When a Ga atom (bonded to 4 O; 3.26 Å from the defect) at an O vacancy holding one H (charge +1; as H on metal; the missing O was bonded to 1 Ga and 2 Zn; nearest metals Ga at 1.8 Å, Zn at 2.1 Å, Zn at 2.8 Å, In at 3.1 Å and Ga at 3.7 Å) in low-density a-InGaZnO₄ (ρ = 4.75 g/cm³) is calculated with LAK on r2SCAN geometries (remark: such values missed their lab check; a learned potential made the glass), the ⁷¹Ga quadrupolar coupling constant C_Q is 20.7 MHz.

When a Ga atom (bonded to 4 O at 1.81 to 1.93 Å) (the lower in coupling of 2 such) in Ga₂O₃ with an amorphous structure (defect-free, quenched sample 2) is calculated with HSE06 on r2SCAN geometries (remark: such values missed their lab check; a learned potential made the glass; the sign means little, as η is near 1), the ⁷¹Ga quadrupolar coupling constant C_Q is -20.6 MHz.

We ran LAK on r2SCAN geometries on a Ga atom (neighbours O at 1.78, 1.83, 1.88 and 2.04 Å; nearest metal Ga at 2.85 Å; 3.0 Å from the defect) at an O vacancy (charge +2; the missing O was bonded to 1 In and 2 Ga; nearest metals Ga at 2.2 Å, In at 2.6 Å, Ga at 3.0 Å, Zn at 3.4 Å and In at 3.5 Å) in non-crystalline In–Ga–Zn oxide with [In]:[Ga]:[Zn] = 1:3:2 (remark: such values missed their lab check; a learned potential made the glass; includes a lasting rearrangement of the glass) and found that its ⁷¹Ga quadrupolar coupling constant C_Q is 31.8 MHz and its η (EFG) is 0.28.

We ran HSE06 on r2SCAN geometries on a Ga atom (bonded to 4 O at 1.84 to 1.87 Å) in non-crystalline In–Ga–Zn oxide with [In]:[Ga]:[Zn] = 1:3:6 (defect-free, quenched sample 4) (remark: such values missed their lab check; a learned potential made the glass) and found that its ⁷¹Ga quadrupolar coupling constant C_Q is -9.3 MHz.